| formula | symmetry | system | functional | remark | result |
|---|---|---|---|---|---|
| breakdown of CH3C(O)2CHC(CH3)O already adsorbed on iridium (211) into CH3C(CH)O* and CH3C(O)O* | - | - | r²SCAN+rVV10//rev-vdW-DF2 | not checked against measurements | energy of reaction with all species adsorbed separately -1.78 eV |
| clean Cu(111) | - | RuO4 adsorbed on a full inhibitor layer of (dimethylamino)dimethyl(octyl)silane (bound by SiMe2(nOct)(NMe2) → SiC12H28N* + ½ H2; 1.3 per nm²), less one molecule per cell,, 1.48 nm² cell | optB88-vdW//r²SCAN+rVV10 | not checked against measurements | molecular ΔE_ads (negative for binding) -3.06 eV |
| gaseous cyclo[C(CH2)CHCHCHCH] | - | - | PBE0-D3(BJ) | - | molecular dipole 0.60 D; HOMO energy level -6.39 eV; calculated frontier orbital energy gap 4.45 eV; zero-point energy (ZPE) 258.3 kJ mol⁻¹; standard entropy S° at 298 K 292 J/(mol K) |
| gaseous i-Si4H10 | - | name: isotetrasilane | binary-encounter-Bethe (BEB) theory on Hartree-Fock orbitals with an ωB97M-V threshold | not checked against measurements | Maxwellian EII rate coefficient at kT_e = 2 eV 5.3e-16 m³/s; Maxwellian EII rate coefficient at kT_e = 3 eV 4.3e-15 m³/s; Maxwellian EII rate coefficient at kT_e = 5 eV 2.8e-14 m³/s; Maxwellian EII rate coefficient at kT_e = 10 eV 1.4e-13 m³/s |
| Zr single atom + 21.8° 5/7 tilt GB (B-B bonds) in free-standing h-BN monolayer | - | - | rev-vdW-DF2 on r²SCAN+rVV10 geometries | the same calculation in r2SCAN+rVV10 missed its lab check | Eb at the lowest-energy site, relative to the free atom (positive = bound) 2.27 eV; ETS (through-sheet penetration, free atom = 0) 0.93 eV; most favorable site energy, adatom on the perfect sheet as reference -1.18 eV; energy of the penetration transition state referenced to the adatom on the pristine sheet 2.02 eV |
| free-standing (001) slab of polar orthorhombic (Pca21) Hf0.5Zr0.5O2 with 12 cation layers | - | polar axis c, Hf and Zr in alternate planes, with 1 × (F⁻ added on the positive face and O replaced by F on the negative face) per 26 Å² cell | r²SCAN+rVV10 | not checked against measurements | ⟨dM–F⟩ for μ_2-F at the negative polar surface 2.14 angstrom; mean atoms-in-molecules (AIM) charge per F atom bonded to 2 cations at the negative (P−) polar face -0.77 e; ⟨dM–O⟩ for μ_2-O at the negative polar surface 1.98 angstrom; mean atoms-in-molecules (AIM) charge per O atom bonded to 2 cations at the negative (P−) polar face -1.20 e; ⟨dM–O⟩ for μ_3-O at the negative polar surface 2.17 angstrom; mean atoms-in-molecules (AIM) charge per O atom bonded to 3 cations at the negative (P−) polar face -1.35 e |
| alpha-Al2O3 | R-3c | N on O's site next to a vacancy of Al, charge -1, spin 1/2, about C1 symmetry, nucleus: Al with 5 O at 1.82 to 2.02 Å and 1 N at 2.00 Å, 2.0 Å from the atom with the most spin | DFT-HSE06 | the isotropic part lacks core polarization | principal ²⁷Al hyperfine coupling of smallest magnitude -18.7 MHz; intermediate-magnitude principal value of the ²⁷Al hyperfine tensor -22.6 MHz; largest-magnitude principal value of the ²⁷Al hyperfine tensor -23.5 MHz |
| amorphous-phase Hf2Si2O5N2 | - | reaction Si-O + HF → Si-F + H-O of one molecule with one Si-O bond, at one 1.59 Å bond picked as typical, with the attacked Si bonded to 2 O and 2 N, and the leaving O to 1 Si and 1 Hf at an angle of 171° to the bond | r²SCAN+rVV10 | barely checked against measurements; a learned potential made the glass; other bonds change too; probably about 0.2 eV too low, to judge by coupled cluster on molecules; the search is unsure in glasses with a metal; the attacked bond doesn't fully break | TS energy (relative to the isolated molecule and bare glass) 0.54 eV |
| gas-phase dissociative electron attachment e⁻ + SeH(OEt) → SeH + OEt⁻ | - | - | CCSD(T)//ωB97X-D3(BJ) | not checked against measurements | thermochemical threshold at 0 K 0.55 eV |
| the gas-phase dissociative ionization e⁻ + Zr(OMe)3 → Zr(OMe)2 + OCH3⁺ (rearranged) + 2 e⁻ | - | - | ωB97M-V//ωB97X-D3(BJ) | not checked against measurements; a ground state's spin is unsure; spin-contaminated | thermochemical threshold at 0 K 12.26 eV |
| low-density amorphous InGaZnO4 (4.75 g/cm³) | - | Ga atom (bonded to 4 O; 2.47 Å from the defect) at interstitial H (charge +1; as a hydroxyl; nearest metals Ga at 2.5 Å, Ga at 2.7 Å, In at 2.8 Å, Ga at 3.3 Å and Ga at 3.9 Å) | HSE06 on r²SCAN geometries | such values missed their lab check; a learned potential made the glass; includes a lasting rearrangement of the glass | C_Q(⁷¹Ga) 20.5 MHz |
| CNH* on the N-terminated ε-TaN(10-11) surface | - | - | rev-vdW-DF2 | this method missed its lab check | formation energy taking CH4(g), NH3(g) and H2(g) as reference states 0.58 eV |
| amorphous mixed oxide of indium, gallium and zinc in the atomic proportions 2:1:2 | - | O atom (bonded to 1 Ga and 3 Zn at 1.84 to 2.04 Å), defect-free, quenched sample 3 | HSE06 on r²SCAN geometries | such values missed their lab check; a learned potential made the glass; the sign means little, as η is near 1 | ¹⁷O quadrupolar coupling constant C_Q -2.23 MHz |
| CoCp(CO)2 adsorbed on TiN(111), with a full layer of NH in the places of the next N | - | coverage 1.08 per nm², intact | r²SCAN+rVV10 | not checked against measurements; an idealized termination | adsorption energy (negative if bound) -0.65 eV |
| α-quartz germanium(IV) oxide | No. 152 | boron interstitial defect (B_i), in the lowest form on its migration path | DFT-r2SCAN | not checked against measurements | minimum principal component of the elastic dipole tensor, charge state +1, Fermi level at the valence band maximum (positive for expansion) -2.0 eV; intermediate principal value of the elastic dipole tensor (positive = expansive) for charge state +1, Fermi level at the VBM 0.9 eV; highest elastic dipole principal value for the defect with charge +1, Fermi level at the top of the valence band (expansion positive) 9.0 eV |
| an O vacancy holding one H in amorphous In-Ga-Zn oxide (In:Ga:Zn = 3:1:2) | - | Fermi level at the conduction band minimum, against ½O2 and ½H2 | DFT-r2SCAN | a learned potential made the glass; not checked against measurements | standard deviation of the formation energy over sites, charge state +1 0.25 eV |
| a free-standing (111) film of 5 cation layers cut from polar orthorhombic (Pca21) ZrO2 | - | polar axis c, with 4 H2O taken up on each face and 1 × (H⁺ taken off on the positive face and H⁺ added on the negative face) per 46 Å² cell | r²SCAN+rVV10 | not checked against measurements | effective coordination number (ECN) in cation layer 1, counting from the positively polarised face 6.9; effective coordination number (ECN) in cation layer 2, counting from the positively polarised face 6.7; effective coordination number (ECN) in cation layer 3, counting from the positively polarised face 6.8; effective coordination number (ECN) in cation layer 4, counting from the positively polarised face 6.7; effective coordination number (ECN) in cation layer 5, counting from the positively polarised face 6.7 |
| amorphous In-Ga-Zn oxide (In:Ga:Zn = 1:1:4) | - | O atom (bonded to 1 In, 1 Ga and 1 Zn; 2.91 Å from the defect) at interstitial H (charge -1; as H on metal; nearest metals Ga at 1.5 Å, Ga at 2.3 Å, Zn at 2.5 Å, Zn at 3.0 Å and Ga at 3.1 Å) | DFT-r2SCAN | not checked against measurements; a learned potential made the glass; usually not the lowest form at this charge; without the cell's charged background, about 0.2 eV higher per unit of positive charge; with the core hole its sign may differ | initial-state O 1s binding energy relative to the average for oxygen in the defect-free film -0.05 eV; ΔEB(O 1s, initial state) with respect to the same site in the defect-free cell -0.02 eV |
| monoclinic HfO2 (-111) surface after fluorination (18.3 × 10¹⁴ F atoms/cm²) | - | C atom (bonded to O and 2 C; one of 2 alike) of intact adsorbed acetylacetone (enol), coverage 0.76 per nm² | r²SCAN on r²SCAN+rVV10 geometries | the surface is metastable, as it has a lower form; a bond of the surface opens | ground-state Bader charge of C 0.71 e; QTAIM charge of C in the presence of the core hole, including the hole's charge -0.35 e; extra electrons in the adsorbate's Bader volumes with the core hole relative to the ground state (overestimate of charge transfer) 0.15 |
| the aqueous cleavage of the Si-O bond of Si(OSiH3)2(OH)-OSiH3 (a cluster model of SiO2) by NH2OH (by its O) | - | 3 further explicit waters, etchant at 1 mol/L, associative path | PBE0-D3(BJ)/SMD//B3LYP-D4 | this method missed its lab check | free energy of activation ΔG_act (25 °C, max. rise from reactants or any prior minimum) 90.4 kJ mol⁻¹; decadic logarithm of the Eyring–Polanyi rate per bond in s⁻¹ at 25 °C with etchant at 1 mol dm⁻³ -3.0 |
| the reaction Ru(acac)3* + H* → Ru(acac)2* + Hacac* on Ru(0001) precovered with 7.5 H per nm² | - | 1.59 nm² cell, Hacac: acetylacetone (enol), acac: acetylacetonate | optB88-vdW//rev-vdW-DF2 | the same calculation in rev-vdW-DF2 missed its lab check on clean surfaces' barriers; the barrier may be too low, as DFT didn't follow the whole path; DFT didn't follow the whole path | activation energy relative to the separately adsorbed reactants 1.36 eV |
| HfNi2Si2 | No. 139 | - | TASK | not checked against measurements | ballistic conductance per unit area across the (001) plane 0.914 ×10¹⁵ S/m²; ballistic conductance per unit area across the (100) plane 0.682 ×10¹⁵ S/m²; ballistic conductance per unit area across the (110) plane 0.650 ×10¹⁵ S/m²; ballistic conductance per unit area across the (101) plane 0.732 ×10¹⁵ S/m²; ballistic conductance per unit area across the (111) plane 0.664 ×10¹⁵ S/m²; ballistic conductance per area, mean over all planes 0.765 ×10¹⁵ S/m² |
| polar orthorhombic (Pca21) Hf0.5Zr0.5O2 with Gd on 6.25% of the cation sites, Si on 3.12% of the cation sites and compensating vacancies on 1.56% of the O sites | - | stress-free, one quasi-random Zr15Hf14Gd2SiO63 cell, lowest unconstrained path found for polarization reversal in 32 formula units | r²SCAN+rVV10 | not checked against measurements | ferroelectric switching barrier 26.4 meV per formula unit |
| amorphous mixed oxide of indium, gallium and zinc in the atomic proportions 1:1:2 | - | O atom (bonded to 1 In and 3 Zn; 3.68 Å from the defect) at interstitial H (charge -1; as a hydroxyl; nearest metals Zn at 2.3 Å, In at 2.5 Å, In at 2.8 Å, Zn at 2.8 Å and Ga at 3.1 Å) | HSE06 on r²SCAN geometries | such values missed their lab check; a learned potential made the glass; it may ionize in a larger cell; metals trap two of the electrons, and in HSE06 such forms are almost never as stable as charge +1; includes a lasting rearrangement of the glass; the sign means little, as η is near 1 | ¹⁷O quadrupolar coupling constant C_Q -1.50 MHz |
| β-trisilicon tetranitride | - | osmium incorporated on the silicon sublattice (Os_Si), net spin 1 μB at charge -1 and 0 μB at charge -2, in a metastable form at charge -2 | DFT-r2SCAN | one charge is never the lowest (negative U); a lower electronic state was found; such values missed their lab check | luminescence band width at 0 K for capture of a hole by the defect with charge -2 0.49 eV |
| boron monoarsenide | No. 216 | Tl_B at the (111) CTB, a rotation twin, charge 0 | HSE06 on r²SCAN geometries (VASP) | not checked against measurements | segregation energy at the site closest to the fault plane (negative = bound) -0.178 eV |
| ZnEt2 adsorbed on Si0.5Ge0.5(100)-(2×1), with one H on each dimer atom | - | coverage 0.82 per nm², reacted: split into ZnC2H5 (on Ge) and C2H5 (on Si), 1 Zn-C bond opened | rev-vdW-DF2//r²SCAN+rVV10 | not checked against measurements; one random arrangement of the alloy; other products may be lower | reactive adsorption energy relative to the gas-phase molecule (negative = exothermic) -0.93 eV |
| LaCoSi3 | I4mm | r2SCAN structure | r²SCAN with spin–orbit coupling + Boltzmann transport with a constant relaxation time | the same calculation in r2SCAN missed its lab check on Hall coefficients for a constant mean free path | weak-field ordinary Hall coefficient at 295 K with the magnetic field along the a axis 0.877 ×10⁻¹⁰ m³/C; ordinary weak-field Hall coefficient at 295 K with the field along the c axis (negative for electron-like carriers) 0.427 ×10⁻¹⁰ m³/C; 295 K ordinary Hall coeff. (low field, avg. over directions, − for electrons, + for holes) 0.727 ×10⁻¹⁰ m³/C |
| the gas-phase dissociation IrH2 → IrH + H | - | - | CCSD(T)//ωB97X-D3(BJ) | not checked against measurements | BDE(0 K) 3.10 eV |
| amorphous Ga-Zn oxide (Ga:Zn = 2:1) | - | Ga atom (bonded to 5 O at 1.87 to 2.19 Å), defect-free, quenched sample 1 | LAK on r²SCAN geometries | such values missed their lab check; a learned potential made the glass | C_Q(⁷¹Ga) 8.4 MHz |
| a-SiO2 with an OH site density of 4.1 sites/nm² | - | reaction O-H* + MoF6 → O-MoF5* + HF at a full inhibitor layer of butylphosphonic acid (bound by BuPO3H2 + OH* → PC4H10O3* + H2O; 3.4 per nm²), 1.45 nm² cell, gas at 10 Pa | transition-state theory on r²SCAN+rVV10 | not checked against measurements; one patch of a glass that a learned potential made; the slab has a lower form; with estimated vibrations | log10(r_net / s⁻¹) per site at 250 °C, competing reactions neglected -17.5; log10(r_net / s⁻¹) per site at 400 °C, competing reactions neglected -13.4; log10(r_net / s⁻¹) per site at 550 °C, competing reactions neglected -10.8 |
| gaseous Si(NMe2)(OMe)3 | - | name: (dimethylamino)trimethoxysilane | ωB97M-V//ωB97X-D3(BJ) | not checked against measurements | VIE 8.43 eV; adiabatic ionization energy 7.69 eV |